First-principles data

A (100)-oriented surface of orthorhombic Cu5Sn in Cmmm (7.6 Å film) was studied in HSE03, where its electron work function equals 4.35 eV.
A (001)-oriented surface of orthorhombic WNiSi in Pnma (3.5 Å film) was studied in BEEF-vdW, where its electron work function equals 4.48 eV.
Within r2SCAN+rVV10, a (110)-oriented surface of orthorhombic Ni3Sn2Sb in Cmcm (11.8 Å film) is found to have an electron work function of 4.67 eV.
A (10-11)-oriented surface of trigonal PdNi2 in P-3m1 (8.8 Å film) was studied in PBEsol, where its electron work function equals 4.88 eV.
Within PBEsol, a (0001)-oriented surface of hexagonal UPt3 (5.0 Å film) is found to have an electron work function of 4.58 eV.
Within HSE06, a (010)-oriented surface of orthorhombic CsRbAuP in Ama2 (11.4 Å film) is found to have an electron work function of 2.13 eV.
A thin film exposing the (101) face of Ta4PtNi (about 8 Å thick, with Pd for the outermost Ni) was studied in LDA, where its electron work function equals 4.35 eV.
Within PBEsol, a (100)-oriented surface of monoclinic Y2Cu2O5 in C2/m (17.2 Å film) is found to have an electron work function of 4.99 eV.
Within r2SCAN, a thin film exposing the (100) face of SrZn2As2 (about 8 Å thick (on the ordered crystal's own axes), with Bi for the outermost As) is found to have an electron work function of 3.64 eV.
Within HSE12s, a (100)-oriented surface of tetragonal BaPdGeSi2 in I4mm (8.8 Å film) is found to have an electron work function of 3.65 eV.
Within optB88-vdW, a (001) film of Ni3GeSi2 (about 8 Å thick ({101} on the underlying tetragonal axes)) is found to have an electron work function of 4.66 eV.
A (110)-oriented surface of tetragonal AgZn2Ga in P4/mmm (7.2 Å film) was studied in r2SCAN, where its electron work function equals 4.40 eV.
Within PBEsol, a (11-20)-oriented surface of trigonal BaLaPd2P2 in P-3m1 (4.2 Å film) is found to have an electron work function of 3.44 eV.
A (001)-oriented surface of cubic Nb3Ga2C in P4132 (5.3 Å film) was studied in r2SCAN, where its electron work function equals 3.72 eV.
A (11-20)-oriented surface of trigonal Ni2AgIn2 in P3m1 (6.4 Å film) was studied in HSE06, where its electron work function equals 4.38 eV.
Within optB88-vdW, a (101)-oriented surface of tetragonal BaRuP in P4/nmm (7.4 Å film) is found to have an electron work function of 3.28 eV.